Q: What does HSE06 hybrid DFT give for wurtzite ZnS [P63mc, #186] (shear strain of +2.4% between the [1-100] and [11-20] directions)?
A: The mean nearest-neighbor separation is 2.344 Å, the d_min(Zn–first shell) is 2.344 Å and the longest Zn–neighbour distance in the first coordination sphere is 2.354 Å.